Calculated properties

crystal  system  method  remark  reactive adsorption energy from the gas (negative if exothermic) [eV]
CF2 adsorbed on fluorinated anatase TiO2(101), with 5.2 terminal F and 5.2 bridging F per nm²  coverage 0.86 per nm², reacted: CF3 (with F from the surface, on Ti)  rev-vdW-DF2//r2SCAN+rVV10  not checked against measurements; other products may be lower  -0.49
CF₂ adsorbed on hydroxylated rutile SnO₂(110), with 4.7 terminal OH and 4.7 bridging OH per nm²  coverage 0.78 per nm², reacted: CHOF2 (with OH from the surface, on Sn)  RPBE-D3//r2SCAN+rVV10  not checked against measurements; depends on the slab's thickness; other products may be lower  -1.72
InEt3 adsorbed on bare amorphous InGaZnO4  coverage 0.86 per nm², reacted: split into InC4H10 (on O) and C2H5 (on In), 1 In-C bond opened  r2SCAN+rVV10  not checked against measurements; one small patch, and a learned potential made the glass; other products may be lower  -2.98
COS adsorbed on the Ru(0001)(2×2)-O surface with O in hcp hollows at 1/4 ML  coverage 0.99 per nm², reacted: split into CO (on Ru) and S (on Ru), 1 S-C bond opened  rev-vdW-DF2  not checked against measurements; other products may be lower  -3.53
BCl₃ on clean Ti(0001)  coverage 0.84 per nm², reacted: split into B (on Ti) and 3 × Cl (on Ti), 3 B-Cl bonds opened  r2SCAN+rVV10  this method missed its lab check; the slab's magnetism is unchecked; the slab's magnetism is probably much exaggerated; other products may be lower  -6.38
EtOH adsorbed on bare TiN(111), ending in Ti  coverage 1.08 per nm², reacted: split into C2H5O (on Ti) and H (on Ti), 1 O-H bond opened  rev-vdW-DF2  the same calculation in r2SCAN+rVV10 missed its lab check; other products may be lower  -4.30
SiF₂ on partially silylated alpha-cristobalite SiO₂(101) with 2.4 OSiMe3 and 2.4 OH per nm²  coverage 0.61 per nm², reacted: SiCH3F2 (with CH3 from the surface, on Si)  HSE06-D3//r2SCAN+rVV10  not checked against measurements; one of several forms of this termination; other products may be lower  -1.75
tBuCOOH adsorbed on amorphous HfO2 with 6.7 OH per nm²  coverage 0.84 per nm², reacted: split into C5H9O2 (on Hf) and H (on O), 1 O-H bond opened  rev-vdW-DF2//r2SCAN+rVV10  not checked against measurements; one small patch, and a learned potential made the glass; other products may be lower  -1.49
WCl₆ on clean W(110)  coverage 0.88 per nm², reacted: split into WCl4 (on W) and 2 × Cl (on W), 2 W-Cl bonds opened  r2SCAN+rVV10  this method missed its lab check  -8.74
adsorbed SiH₃(NiPr₂) on clean AlN(10-10)  coverage 1.08 per nm², reacted: split into SiC6H16N (on Al and N) and H (on Al), 1 Si-H bond opened  rev-vdW-DF2//r2SCAN+rVV10  not checked against measurements; other products may be lower  -3.30
Pt(MeCp)Me3 adsorbed on bare C54-TiSi2(001)  coverage 0.64 per nm², reacted: split into PtC3H9 (on Si and Ti) and C6H7 (on Ti), 5 Pt-C bonds opened  r2SCAN+rVV10  not checked against measurements; the thin slab distorts; the surface is metastable, as it has a lower form; other products may be lower  -5.06
CF₂ on hydroxylated β-Ga₂O₃(010) (5.8 terminal and 5.8 bridging OH per nm²)  coverage 0.73 per nm², reacted: CHOF2 (with OH from the surface, on Ga)  RPBE-D3//r2SCAN+rVV10  not checked against measurements; other products may be lower  -1.65
In(NMe2)3 adsorbed on hydroxylated bixbyite In2O3(111), with 3.4 bridging OH per nm²  coverage 0.56 per nm², reacted: InC6H19N3 (with H from the surface, on In and O)  HSE06-D3//r2SCAN+rVV10  not checked against measurements; counts from the monomer, though the vapour can be largely dimers; other products may be lower  -3.24
SiCl4 adsorbed on bare Ir(111)  coverage 0.98 per nm², reacted: split into SiCl3 (on Ir) and Cl (on Ir), 1 Si-Cl bond opened  vdW-DF2  the same calculation in r2SCAN+rVV10 missed its lab check; other products may be lower  -1.07
SiMe3F adsorbed on bare Co(0001)  coverage 1.19 per nm², reacted: split into SiC2H6F (on Co) and CH3 (on Co), 1 Si-C bond opened  vdW-DF2  the same calculation in r2SCAN+rVV10 missed its lab check; other products may be lower  0.24
acetic acid adsorbed on hydroxylated hexagonal La2O3(0001), with 10.0 OH per nm²  coverage 0.83 per nm², reacted: split into C2H3O2 (on La) and H (on O), 1 O-H bond opened  HSE06-D3//r2SCAN+rVV10  not checked against measurements; one of several forms of this termination; the surface is metastable, as it has a lower form; other products may be lower  -1.98
AlMe2Cl adsorbed on Si0.5Ge0.5(100)-(2×1), with one Cl on each dimer atom  coverage 0.82 per nm², reacted: split into AlCH3Cl2 (with Cl from the surface, on Cl) and CH3 (on Si), 1 Al-C bond opened  ωB97M-V//r2SCAN+rVV10  not checked against measurements; one random arrangement of the alloy; counts from the monomer, though the vapour can be largely dimers; other products may be lower  -1.60
Hf(MeCp)2Me(OMe) adsorbed on bare Cu2O(111)  coverage 0.81 per nm², reacted: split into HfC13H17O (on O) and CH3 (on Cu), 1 Hf-C bond opened  r2SCAN+rVV10  not checked against measurements; other products may be lower  -2.80
Br₂ on unpassivated CoSi₂(111), Si-Co-Si trilayer-terminated  coverage 0.91 per nm², reacted: split into 2 × Br (on Co and Si), 1 Br-Br bond opened  rev-vdW-DF2  not checked against measurements  -3.33
Zr(NMe2)4 adsorbed on bare monoclinic ZrO2(-111)  coverage 0.75 per nm², reacted: split into ZrC6H18N3 (on O and Zr) and C2H6N (on Zr), 1 Zr-N bond opened  RPBE-D3//r2SCAN+rVV10  not checked against measurements; other products may be lower  -3.17
HCl adsorbed on bare Si(111), with adatoms and rest atoms (2×2)  coverage 0.65 per nm², reacted: split into Cl (on Si) and H (on Si), 1 Cl-H bond opened  HSE06-D3//r2SCAN+rVV10  the same calculation in r2SCAN+rVV10 missed its lab check; other products may be lower  -2.72
trimethylindium on clean Mo(110)  coverage 0.89 per nm², reacted: split into InCH3 (on Mo) and 2 × CH3 (on Mo), 2 In-C bonds opened  vdW-DF2  the same calculation in r2SCAN+rVV10 missed its lab check; other products may be lower  -2.66
AsH₃ adsorbed on clean cubic TaN(100) (distorted)  coverage 0.65 per nm², reacted: split into AsH2 (on Ta) and H (on Ta), 1 As-H bond opened  RPBE  the same calculation in r2SCAN+rVV10 missed its lab check; the thin slab distorts; the surface is metastable, as it has a lower form; other products may be lower  -1.35
HCl adsorbed on zinc-blende ZnS(110), with one H2S for each top Zn, a third of them split into SH and H  coverage 0.82 per nm², reacted: split into Cl (on Zn) and H (on S), 1 Cl-H bond opened  rev-vdW-DF2//r2SCAN+rVV10  not checked against measurements; the surface is metastable, as it has a lower form; other products may be lower  -0.51
SiH2Cl2 adsorbed on bare GaAs(110)  coverage 0.74 per nm², reacted: split into SiH2Cl (on As) and Cl (on Ga), 1 Si-Cl bond opened  r2SCAN+rVV10  this method missed its lab check; other products may be lower  -1.13
HF adsorbed at the a-Al₂O₃ surface with an F density of 7.2 per nm²  coverage 0.90 per nm², reacted: split into F (on Al) and H (on O), 1 F-H bond opened  RPBE-D3//r2SCAN+rVV10  not checked against measurements; one small patch, and a learned potential made the glass; the surface is metastable, as it has a lower form; other products may be lower  -1.34
atomic H adsorbed on Ge(111), with one H on each top Ge atom  coverage 0.80 per nm², reacted: H2 (with H from the surface, unbound)  r2SCAN+rVV10  not checked against measurements; other products may be lower  -1.51
AlMe2(OiPr) adsorbed on bare Rh(111)  coverage 1.01 per nm², reacted: split into AlC4H10O (on Rh) and CH3 (on Rh), 1 Al-C bond opened  vdW-DF2  the same calculation in r2SCAN+rVV10 missed its lab check; counts from the monomer, though the vapour can be largely dimers; other products may be lower  -1.61
H₂O on Cl- and NH-terminated β-Si₃N₄(0001) (6.0 and 6.0 per nm², respectively)  coverage 0.67 per nm², reacted: split into OH (on Si) and HCl (with Cl from the surface, unbound), 1 O-H bond opened  ωB97M-V//r2SCAN+rVV10  not checked against measurements; other products may be lower  -0.47
SiMe3(NMe2) adsorbed on bare GaN(10-10)  coverage 1.01 per nm², reacted: split into SiC4H12N (on Ga and N) and CH3 (on Ga), 1 Si-C bond opened  HSE06-D3//r2SCAN+rVV10  not checked against measurements; other products may be lower  -3.81
GaCl3 adsorbed on bare RuAl(110)  coverage 1.00 per nm², reacted: split into GaCl (on Ru) and 2 × Cl (on Al and Ru), 2 Ga-Cl bonds opened  vdW-DF2  the same calculation in r2SCAN+rVV10 missed its lab check; counts from the monomer, though the vapour can be largely dimers  -2.61